At the r2SCAN+rVV10+SOC level, a (100) slab of LaCuAuGe2 (I-4m2) (4.3 Å thin film) shows a surface formation energy of 1.38 J m-2.

At the r2SCAN level, Cr substituting for V in Mg2VO4 (Fd-3m) (1 in 4) shows a substitution energy E_sub of 1.62 eV.

At the r2SCAN level, a neutral Sn-on-Ga antisite in Ca3PtGa3Sn2 (P31m) (27-atom cell, from the pure elements) shows a formation energy of -0.04 eV.

According to AM05, ZrCr3Mo3P4 (P-6m2) has a calculated band gap of 0.00 eV.

According to HSE06, a neutral As-on-In antisite (site 1 of 6) in In8P7As (Amm2) (32-atom cell) has a calculated largest eigenvalue gap in the neighborhood of the Fermi level of 0.397 eV and a calculated ε(lowest unoccupied) − ε(highest occupied) of 0.397 eV.

According to TASK, LuScCl4Br2 (C2) (remark: doubtful) has an average electron effective mass of 2.87 m_0.

At the PET-OMAD-S (machine-learned potential) level, a (100) slab of Ti2Al3 (I4/mmm) (8.3 Å thin film) shows a surface formation energy of 1.67 J m-2.

At the HSE12 level, chlorine incorporated on the oxygen sublattice (site 3 of 3) in Ag9Ge2O8I (C2/m) (on 1 of 16 sublattice sites) shows a DOS within ~0.4 eV of E_F of 0.045 states/eV per atom.

According to PBEsol, Mg substituting for Al in MoSi2-type Au2Al (I4/mmm) (1 in 9) has a substitution energy E_sub of -0.39 eV.

At the BEEF-vdW level, lithium incorporated on the gold sublattice in AuCu3 (Pmmm) (on 1 of 8 sublattice sites) (remark: doubtful: it includes the strain energy of another functional's geometry) shows a substitution energy E_sub of -0.46 eV.

According to HSE06, BaIrO4 (C2/c) has a largest atomic spin magnetic moment of 0.499 Bohr magnetons.

According to PBEsol, Pb2CdSnSe4 (R3m) has a lowest optical phonon frequency at Γ (imaginary shown as negative) of 44.21 1/cm.

At the optB88-vdW level, MoReS3Te (Pm) shows a DOS within ~0.4 eV of E_F of 0.591 states/eV per atom.

According to r2SCAN, lithium incorporated on the gold sublattice (site 2 of 2) in MgAu6Ag (P-6m2) (on 1 of 18 sublattice sites) has a substitution energy E_sub of -0.94 eV.

According to PBEsol, a neutral nickel-on-boron antisite defect in LaNi3GaB (P-31m) (36-atom supercell, referenced to the pure elements) has a formation energy of 1.95 eV.

According to r2SCAN, a (100) slab of AgSn (I4/m) (5.3 Å thin film) has a WF of 4.51 eV.